Calculated properties

substrate-free brookite-type TiO2 film ((100) orientation, 6 cation layers), indices based on a 9.2 × 5.4 × 5.1 Å unit cell, bare surfaces / HSE06 on r²SCAN+rVV10 geometries (remark: not checked against measurements; these methods wrongly put other TiO2 phases below rutile) / total energy minus that of the bulk rutile (P42/mnm) phase 243.5 meV per cation / parent-crystal energy referenced to the bulk P42/mnm rutile phase -41.7 meV per cation
gas-phase reaction GaMe2(OSiMe3) → GaMe2 + OSiMe3 / a collision-limit estimate on CCSD(T)//PBE0-D3(BJ) (remark: not checked against measurements) / common logarithm of an upper bound on the high-pressure-limit rate constant in s⁻¹ at 200 °C -34.8 / common logarithm of an upper bound on the high-pressure-limit rate constant in s⁻¹ at 300 °C -25.4 / common logarithm of an upper bound on the high-pressure-limit rate constant in s⁻¹ at 400 °C -18.8
reaction Al(CH3)3Cl* + TiCpCl2* → Ti(CH3)CpCl2* + Al(CH3)2Cl* on Al-terminated Al3Ti(110) / optB88-vdW//rev-vdW-DF2 (remark: this method puts whole depositions too far uphill; an adsorbate has partly split) / ΔE_rxn (species adsorbed separately) 0.45 eV
antipolar orthorhombic (Pbca) Hf0.5Zr0.5O2 with La on 6.25% of the cation sites and compensating vacancies on 1.56% of the O sites, clamped to the polar phase's (001) plane at -1% biaxial strain, in its own lowest orientation, one quasi-random Hf15Zr15La2O63 cell / DFT-LDA (remark: not checked against measurements) / shortest lattice parameter of the pseudocubic cell 4.972 angstrom / intermediate-length cell edge in the pseudocubic setting 5.086 angstrom / longest pseudocubic lattice constant 5.173 angstrom